Computed values

The (10-14) surface of Sn2PBr (R-3m) was studied in r²SCAN+rVV10, where its work function equals 3.88 eV.

The (10-11) face of Pt2B (P63/mmc, No. 194) was studied in DFT-r2SCAN, where its work function equals 5.28 eV.

The (20-1) face of SnRu6Ta5 (P2/m, No. 10) was studied in DFT-r2SCAN, where its work function equals 4.54 eV.

Within DFT-r2SCAN, the (332) surface of Zr3TaN2 (Cmcm) is found to have a work function of 3.27 eV.

Within DFT-r2SCAN, the (001) face of Ga4Fe (P4/mmm, No. 123) is found to have a work function of 4.19 eV.

The (10-1) surface of La4NiS3 (P2/c) (no spin) was studied in DFT-r2SCAN, where its work function equals 2.46 eV.

The (110) face of GaMo2B2 (P4/mbm, No. 127) was studied in DFT-r2SCAN, where its work function equals 4.55 eV.

The (01-18) face of AlCoMo4Ti2 (R-3m, No. 166) was studied in DFT-r2SCAN, where its work function equals 4.61 eV.

Within DFT-PBEsol, the (211) face of Hg4Pt3Pd (P4/mmm, No. 123) is found to have a work function of 4.81 eV.

The (10-11) face of NiAs-type PdTe was studied in DFT-r2SCAN, where its work function equals 4.82 eV.

Within DFT-r2SCAN, the (11-21) face of Mn3N (P6322, No. 182) is found to have a work function of 4.07 eV.

Within DFT-r2SCAN, the (0001) surface of Hf2BN (R-3m) is found to have a work function of 4.73 eV.

Within DFT-r2SCAN, the (112) face of NiCoTi2Sb2 (P-4m2, No. 115) (spin-unpolarized) is found to have a work function of 4.34 eV.

Within DFT-r2SCAN, the (112) face of AgPd6Ca (P4/mmm, No. 123) is found to have a work function of 4.14 eV.

Within DFT-r2SCAN, the (0001) face of Ir2Co (P-3m1, No. 164) is found to have a work function of 5.47 eV.

Within DFT-r2SCAN, the (10-12) surface of SrCu2Si (P63/mmc) is found to have a work function of 3.24 eV.

Within DFT-r2SCAN, the (001) face of PbNi (P4/nmm, No. 129) is found to have a work function of 3.97 eV.

Within DFT-r2SCAN, the (11-23) face of keithconnite (Pd20Te7) is found to have a work function of 4.74 eV.

Within DFT-r2SCAN, the (10-10) face of HfY2GeN2 (P63/mmc, No. 194) is found to have a work function of 2.73 eV.

The (001) surface of TaZnGa2 (Cmmm) was studied in DFT-r2SCAN, where its work function equals 3.56 eV.

Within DFT-r2SCAN, the (100) face of IrGaO4 (Cmmm, No. 65) is found to have a work function of 6.69 eV.

The (010) surface of NbWB (Cmcm) was studied in DFT-r2SCAN, where its work function equals 5.06 eV.

Within DFT-r2SCAN, the (100) face of Al4Cu9Sr (I4/mcm, No. 140) is found to have a work function of 3.51 eV.

Within DFT-r2SCAN, the (105) surface of SmNi2Si2 (I4/mmm) (no spin) is found to have a work function of 3.76 eV.